DFT results

## SnCoGe [F-43m], As substituting for Ge, 1 in 8
r²SCAN+SOC results
DOS near EF (about ±0.4 eV): 0.509 states/eV per atom

## Zr3Ge2 [P4/mbm], neutral Ge vacancy, 30-atom cell
HSE06 results
DOS near EF (about ±0.4 eV): 0.636 states/eV per atom

## ScTiN [Pnma]
vdW-DF-cx results
DOS near EF (about ±0.4 eV): 0.810 states/eV per atom

## hexagonal close-packed elemental barium, neutral helium at an interstitial site, 36-atom supercell
PBEsol results
DOS near EF (about ±0.4 eV): 1.646 states/eV per atom

## Sc4IrAu2In [C2/m]
PBEsol results
DOS near EF (about ±0.4 eV): 0.652 states/eV per atom

## Ge3Si4C3 [Cm]
LDA results
DOS near EF (about ±0.4 eV): 0.138 states/eV per atom

## Pt₃Si [C2/m], substitutional arsenic impurity at the silicon site, on 1 of 8 sublattice sites
vdW-DF3-opt1 results
DOS near EF (about ±0.4 eV): 0.343 states/eV per atom

## PtAg₅ [P4/mmm], neutral silver vacancy defect (site 2 of 3), 24-atom supercell
HSE06 results
DOS near EF (about ±0.4 eV): 0.278 states/eV per atom

## Ta₂NbWS₈ [P6̄m2], substitutional indium impurity at the tungsten site, on 1 of 4 sublattice sites
r²SCAN+rVV10 results
remark: doubtful: the cells may differ in a second way, such as a distortion that only some of them made, so their differences needn't come from the stated change
DOS near EF (about ±0.4 eV): 0.546 states/eV per atom

## PtAuGa₂ [P3̄m1], neutral hydrogen at an interstitial site, 36-atom supercell
r²SCAN+SOC results
DOS near EF (about ±0.4 eV): 0.330 states/eV per atom

## CaTi2O4 [Cmcm], Na substituting for Ti, 12.5% Na
rMS-RPBEl results
DOS near EF (about ±0.4 eV): 0.282 states/eV per atom

## Hf₂Ti₄In₃ [C2/m], neutral oxygen at an interstitial site, 27-atom supercell
r²SCAN+rVV10 results
DOS near EF (about ±0.4 eV): 0.796 states/eV per atom

## Fe4Co2SnSi [P-4m2]
PBEsol results
DOS near EF (about ±0.4 eV): 0.736 states/eV per atom
spin polarization around the Fermi energy: -15.88 %
Voigt–Reuss–Hill shear modulus: 84.99 GPa
E_VRH: 225.3 GPa
second-order elastic constant C11: 359.9 GPa
second-order elastic constant C12: 95.56 GPa

## Nb5W4 [I4/mmm]
HSE06 results
DOS near EF (about ±0.4 eV): 0.687 states/eV per atom

## PtV₂S₆, substitutional tungsten impurity at the vanadium site in a sheet, on 1 of 6 sublattice sites
optB86b-vdW results
DOS near EF (about ±0.4 eV): 0.295 states/eV per atom

## Nb₄GaC₂ [R3̄m], neutral antisite gallium on the carbon sublattice, 28-atom supercell
PBEsol results
DOS near EF (about ±0.4 eV): 0.499 states/eV per atom

## Mg₈Ag₂In [Imm2], substitutional gallium impurity at the indium site, on 1 of 4 sublattice sites
r²SCAN+rVV10 results
DOS near EF (about ±0.4 eV): 0.296 states/eV per atom

## CuFeCo₄Se₈ [I4̄m2]
r²SCAN results
remark: not the ground state; doubtful
DOS near EF (about ±0.4 eV): 0.358 states/eV per atom
spin polarization around the Fermi energy: -12.59 %

## CoAlO4 [Cmmm]
PBEsol results
DOS near EF (about ±0.4 eV): 0.572 states/eV per atom
spin polarization around the Fermi energy: -34.57 %
Voigt–Reuss–Hill shear modulus: 103.3 GPa
E_VRH: 267.7 GPa
maximum local spin moment: 0.870 μB
Voigt-Reuss-Hill Poisson ratio ν_VRH: 0.295

## Nb₄Ir₃Rh [Pmmm], neutral iridium vacancy defect (next to 2 Ir, 8 Nb and 2 Rh), 32-atom supercell
SOGGA results
DOS near EF (about ±0.4 eV): 0.855 states/eV per atom

## V₃Mo₅N₈ [P3̄m1], neutral antisite vanadium on the molybdenum sublattice (site 2 of 3), 32-atom supercell
r²SCAN+SOC results
DOS near EF (about ±0.4 eV): 0.480 states/eV per atom

## alpha-ThSi2-type calcium disilicide, substitutional cadmium impurity at the calcium site, on 1 of 18 sublattice sites
HSEsol results
DOS near EF (about ±0.4 eV): 0.249 states/eV per atom

## YZr₁₁ [P6/mmm]
OFR2 results
DOS near EF (about ±0.4 eV): 1.272 states/eV per atom

## ordered Hf₁.₅Ti₀.₅BiP [P3m1], substitutional antimony impurity at the bismuth site (next to 6 Hf), on 1 of 8 sublattice sites
HSE06 results
DOS near EF (about ±0.4 eV): 0.251 states/eV per atom

## SrCa₂YPd [P2/m], substitutional nickel impurity at the palladium site, on 1 of 6 sublattice sites
PBEsol results
DOS near EF (about ±0.4 eV): 0.870 states/eV per atom

## Ta2W5 [R-3m], Hf substituting for W (next to 4 Ta and 4 W), 1 in 20
OFR2 results
DOS near EF (about ±0.4 eV): 0.507 states/eV per atom

## rock-salt yttrium monosulphide [Fm3̄m], substitutional selenium impurity at the sulfur site, 12.5% Se doping
HLE17 results
DOS near EF (about ±0.4 eV): 0.457 states/eV per atom

## Sc₃Sn₃Si₂ [P6̄2m]
MS2 results
DOS near EF (about ±0.4 eV): 0.554 states/eV per atom

## HfAuAg [P4/nmm], substitutional nickel impurity at the gold site, on 1 of 8 sublattice sites
PBEsol results
DOS near EF (about ±0.4 eV): 0.420 states/eV per atom

## Zr₄BN₂ [P2₁/m]
PBEsol results
remark: doubtful: it relaxed to a cell whose proportions differ from the given one's by over 8%
DOS near EF (about ±0.4 eV): 0.446 states/eV per atom

## TiNb₁₀ [C2/m], substitutional scandium impurity at the niobium site (site 1 of 5), on 1 of 30 sublattice sites
r²SCAN+rVV10 results
DOS near EF (about ±0.4 eV): 1.370 states/eV per atom

## ordered Hf₂.₅Zr₀.₅CN₂ [P3̄m1]
PBEsol results
DOS near EF (about ±0.4 eV): 0.255 states/eV per atom